PBEsol+DMFT gives a substitutional Ir impurity at the As site in BaNi₂As₂O₈ (space group R3̄, #148) (1 in 8) a largest screened d-shell local moment in the paramagnetic phase of 1.876 Bohr magnetons and a highest instantaneous on-site magnetic moment of the d electrons of 1.910 Bohr magnetons.